First-principles data

Compound, Symmetry, System, Method, Electron affinity [eV]
trigonal Mg4S3Te, #156, "(11-20) facet, 8.3 Å thick film", PBEsol, 3.26
trigonal GaAlNP, #156, "(11-20) facet, 5.3 Å thick film", LDA, 4.78
monoclinic AlCl3, #12, "freestanding sheet, 3-layer stack", PBE0@PBE, 1.70
trigonal B2NP, #156, "(11-20) facet, 8.7 Å thick film", HSE06, 3.43